Computed values

(010) YF<sub>3</sub> surface, reaction Y(CH3)* + F* + Al(CH3)3(g) → Y(CH3)2* + AlF(CH3)2(g) at a top Y atom (originally bonded to 8 F), 1.66 nm^2 surface supercell
functional: ωB97M-V//r²SCAN+rVV10
remark: not checked against measurements
reaction energy of the ligand uptake step: 0.84 eV

NiCl2(10-14), reaction Ni* + Cl* + Htfac(g) → Ni(tfac)* + HCl(g) (tfac = trifluoroacetylacetonate) at a top Ni atom (originally bonded to 5 Cl), 1.44 nm² cell
functional: HSE06-D3(BJ)//r²SCAN+rVV10
remark: not checked against measurements
reaction energy of the ligand uptake step: 0.32 eV